First-principles data

We ran PBE+D3 on GeSSe [No. 156] (-2.4% (0001) biaxial strain, out-of-plane dimension fixed) (remark: without LO-TO splitting) and found that its top zone-centre optical mode is 359 cm^-1. When a nanosheet of lead(II) oxide is calculated with r²SCAN, the heat of formation is -1.31 eV atom⁻¹. When Ta₂NbW₃ [No. 65] (+1% isotropic strain within the (001) plane) is calculated with GGA-PBEsol, the computed electronic band gap is 0.00 eV. When LiInPCl [No. 160] (at 2 GPa) is calculated with CHGNet 0.3.0+D3(BJ) (machine-learned potential), the lowest zone-center optical phonon frequency (negative if imaginary) is 43.01 cm^-1.